DFT results

HSE predicts that a Zr dopant on a Hf site in baddeleyite-type hafnium(IV) oxide (charge -1, spin 1/2, about C1 symmetry, nucleus: Hf with 7 O at 2.07 to 2.25 Å, 3.32 Å from the atom with the most spin) (remark: hardly checked against measurements for such a metal; the orbital term is left out, and may be large; the isotropic part lacks core polarization) has a principal ¹⁷⁷Hf hyperfine value (smallest in size) of -5.51 MHz, a principal ¹⁷⁷Hf hyperfine value (middle in size) of -13.3 MHz and a principal ¹⁷⁷Hf hyperfine value (largest in size) of -14.8 MHz.